Calculated properties

Crystal	Symmetry	Case	Theory	Remark	Highest optical phonon frequency at Γ [1/cm]
Pb3SnS2Se2	Pmmm	-	r²SCAN	without LO-TO splitting	197
WS2	-	atomically thin sheet, biaxial strain ε∥ = +1%	GFN1-xTB (tight binding)	without LO-TO splitting	443
La2PtAlPb2	Imm2	-	PET-OMAD-S (machine-learned potential)	without LO-TO splitting	316
tetragonal KMgSb	P4/nmm	-	GGA-PBEsol	without LO-TO splitting	266
Ca2AuAs	Fm-3m	-1.5% biaxial strain in the (110) plane	GGA-PBEsol	without LO-TO splitting	205
orthorhombic TiSi	Cmmm	under biaxial strain of -0.8% in the (010) plane	GGA-PBEsol	without LO-TO splitting	373
MoSeTe	P63mc	-0.8% biaxial strain in the (0001) plane	PBE+D3(BJ)	without LO-TO splitting	324
tetragonal LuTaO4	P-4m2	-	GGA-PBEsol	without LO-TO splitting	672
orthorhombic MnFePtNi	Pmmm	-	PET-OMat-S (machine-learned potential)	without LO-TO splitting	263
ScInN2	R-3m	-	SevenNet-l3i5 (machine-learned potential)	without LO-TO splitting	610
tetragonal PtZrP2	P4/nmm	-	r²SCAN	without LO-TO splitting	339
orthorhombic ordered InP0.5As0.5	Pmn21	-	PET-OMAD-S (machine-learned potential)	without LO-TO splitting	317